DFT results

Sr$_{4}$SeS$_{3}$ (P4/mmm) was studied in r2SCAN+rVV10, where its stiffness coefficient c$_{11}$ equals 95.6 GPa, its stiffness coefficient c$_{12}$ equals 43.2 GPa, its stiffness coefficient c$_{13}$ equals 17.3 GPa, its stiffness coefficient c$_{33}$ equals 122 GPa, its stiffness coefficient c$_{44}$ equals 26.1 GPa and its stiffness coefficient c$_{66}$ equals 52.2 GPa. CsErCdTe3 (Cmcm) was studied in r2SCAN+rVV10, where its stiffness coefficient c$_{11}$ equals 52.9 GPa, its stiffness coefficient c$_{12}$ equals 13.5 GPa, its stiffness coefficient c$_{13}$ equals 10.7 GPa, its stiffness coefficient c$_{22}$ equals 27.8 GPa, its stiffness coefficient c$_{23}$ equals 9.7 GPa and its stiffness coefficient c$_{33}$ equals 66.7 GPa.